First-principles data

[r2SCAN meta-GGA] NiCuMgF₆ (P-31c): net spin moment = 0.33 μ_B/atom
[DFT (PBEsol)] VNbTi₂O₈ (Pmmm): theoretical bandgap = 0.00 eV
[DFT (PBEsol)] HgCs₂Te₂ (Pbam), at the lattice parameters of Cs₂HgSe₂ (remark: doubtful): harmonic average of the effective mass of holes over crystal directions = 1.258 m0
[PET-OMat-S (machine-learned potential)] AuCuBi (P4/nmm) (remark: doubtful: it relaxed to a cell whose proportions differ from the given one's by over 8%): formation enthalpy = 0.06 eV atom⁻¹